* L10 NiPt, spin polarisation off: DFT-PBEsol relative energy E_rel (FM-initialized state taken as zero) 21.59 meV per Ni atom
* beta-Sn3N4 (space group P63/m), +3% biaxial strain in the (0001) plane: DFT-PBE mean atomic volume 17.9 Å³ per atom